Within PBEsol on HSE06 geometries, an interstitial titanium atom in 4H-silicon carbide (4H polytype, charge +2, spin 1, about C3v symmetry) is found to have a net spin on all the C atoms of 0.59 electrons, a net spin on all the Si atoms of 0.44 electrons and a net spin on all the Ti atoms of 0.97 electrons.